Calculated properties

formula & case & functional & remark & result \\
\hline
gaseous FeOBr2 & name: dibromooxoiron & ωB97M-V//ωB97X-D3(BJ) & not checked against measurements; spin-contaminated & IP_vert 10.53 eV; vertical detachment energy of the anion 4.62 eV \\
gaseous RhOF & name: fluorooxorhodium & CCSD(T)//ωB97X-D3(BJ) & not checked against measurements; spin-contaminated & IP_vert 10.43 eV \\
gaseous Hf(NEt2)3 & name: tris(diethylamido)hafnium & r2SCAN-D4//ωB97X-D3(BJ) & not checked against measurements & IP_vert 5.19 eV; adiabatic ionization energy (rearranged cation) 4.62 eV \\
gaseous GaCl3(NHMe2) & name: trichloro(dimethylamine)gallium & PBE0-D3(BJ)//ωB97X-D3(BJ) & not checked against measurements & IP_vert 10.37 eV; adiabatic ionization energy (AIE) with the cation as a loose complex of fragments 9.19 eV; AEA 0.62 eV; vertical detachment energy of the anion 2.39 eV \\
gaseous Si(OSiH3) & name: (siloxo)silicon & ωB97M-V//ωB97X-D3(BJ) & not checked against measurements & IP_vert 6.52 eV; adiabatic ionization energy (AIE) 6.05 eV; EA_v 0.45 eV; AEA 0.66 eV; vertical detachment energy of the anion 0.89 eV \\
gaseous VO(OMe) & name: methoxooxovanadium & ωB97M-V//ωB97X-D3(BJ) & not checked against measurements; unsure, as CCSD(T) disagrees & IP_vert 8.57 eV; adiabatic ionization energy (AIE) 7.81 eV \\
gaseous VOCl & name: chlorooxovanadium & B2GP-PLYP-D3(BJ)//ωB97X-D3(BJ) & not checked against measurements; spin-contaminated; an electronic state is unsure & IP_vert 9.77 eV \\
gaseous In(vinyl) & name: vinylindium & B2GP-PLYP-D3(BJ)//ωB97X-D3(BJ) & not checked against measurements & IP_vert 7.70 eV; adiabatic ionization energy (AIE) 7.48 eV; EA_v 0.11 eV; AEA 0.20 eV; vertical detachment energy of the anion 0.20 eV \\
gaseous SnHMe2 & name: hydridodimethyltin & ωB97M-V//ωB97X-D3(BJ) & not checked against measurements & IP_vert 7.51 eV; adiabatic ionization energy (AIE) 6.65 eV; EA_v 0.95 eV; AEA 1.60 eV; vertical detachment energy of the anion 2.01 eV \\
gaseous AlF3(OMe2) & name: (dimethyl ether)trifluoroaluminium & B2GP-PLYP-D3(BJ)//ωB97X-D3(BJ) & not checked against measurements & IP_vert 12.59 eV; adiabatic ionization energy (AIE) with the cation as a loose complex of fragments 11.05 eV \\
gaseous OsOCl4 & name: tetrachlorooxoosmium & r2SCAN-D4//ωB97X-D3(BJ) & not checked against measurements & IP_vert 9.76 eV; adiabatic ionization energy (AIE) 9.70 eV; EA_v 3.02 eV; AEA 3.63 eV; vertical detachment energy of the anion 3.87 eV \\
gaseous Zn(NHMe)2 & name: bis(methylamido)zinc & B2GP-PLYP-D3(BJ)//ωB97X-D3(BJ) & not checked against measurements & IP_vert 8.18 eV; adiabatic ionization energy (AIE) 7.90 eV \\
gaseous RuMe2 & name: dimethylruthenium & PBE0-D3(BJ)//ωB97X-D3(BJ) & not checked against measurements & IP_vert 7.39 eV; adiabatic ionization energy (AIE) 7.26 eV; EA_v 0.54 eV \\
gaseous BMe2(SMe) & name: (methanethiolato)dimethylborane & B2GP-PLYP-D3(BJ)//ωB97X-D3(BJ) & not checked against measurements & IP_vert 9.38 eV; adiabatic ionization energy (AIE) 8.92 eV \\
gaseous SiH3SiH & name: silylsilylene & CCSD(T)//ωB97X-D3(BJ) & - & IP_vert 8.88 eV; adiabatic ionization energy (AIE) 8.31 eV \\
gaseous SiI(OMe)3 & name: iodotrimethoxysilane & ωB97M-V//ωB97X-D3(BJ) & not checked against measurements & IP_vert 9.50 eV; adiabatic ionization energy (AIE) 8.91 eV \\